DFT results

Formula & Symmetry & System & Method & Remark & Isotropic component of the boron-11 hyperfine interaction [MHz] & Axial part b of the boron-11 hyperfine tensor (where A∥ = a + 2b) [MHz] \\
\hline
h-boron nitride & P6$_3$/mmc, no. 194 & O at the N position complexed with a vacancy on the B sublattice, at the measured lattice, charge -1, spin 1/2, about C2v symmetry, nucleus: B with 3 N at 1.43 to 1.45 Å, 3.77 Å from the atom with the most spin, mean of 2 alike & r2SCAN on HSE06 geometries & in a test radical the isotropic part was over 25% off the all-electron value & 2.18 & 0.57 \\